Simulation summary

r2SCAN run on MgCN2 (magnesium cyanamide) in Pnma, at 3 GPa finished: volume = 10.2 Å³/atom
r2SCAN+D3(BJ) run on Mg2CdZnO4 in I-42m, +2.4% biaxial strain in the (001) plane, other dimensions held (remark: without LO-TO splitting) finished: top optical phonon = 504 cm-1